Calculated properties

Formula	Space group	Method	μ_h (300 K, directional average) [cm²/(V s)]	Hole drift mobility μ_p (⊥ c, T = 300 K) [cm²/(V s)]	μ_h along c at 300 K [cm²/(V s)]	Average hole mobility in the strained plane at 300 K [cm²/(V s)]	Hole mobility μ_⊥ at 300 K (perpendicular to the strain plane) [cm²/(V s)]
TiSiC₂	R3m	PBEsol on HSE06 bands with spin–orbit coupling	44.40	29.59	74.02	29.59	74.02